First-principles data

BaSe3 (Pc) by DFT (PBEsol) -> hole mass (harmonic mean over directions) 0.175 m_e
MoCu (P21/m), on the lattice of MoAg by DFT (LDA) (remark: doubtful) -> mean Fermi velocity 4.138 10⁵ m/s
Ta2Ni2Ga (Cmmm) by DFT (PBEsol) (remark: without LO-TO splitting) -> highest zone-center phonon 309 cm⁻¹
HgSbAs (P3m1) by DFT (PBEsol) -> elastic constant C13 31.58 GPa, elastic constant C33 49.11 GPa, elastic constant C44 17.91 GPa, Poisson's ratio (Hill average) 0.315, longitudinal speed of sound in a polycrystal 2.698 km/s, transverse speed of sound in a polycrystal 1.403 km/s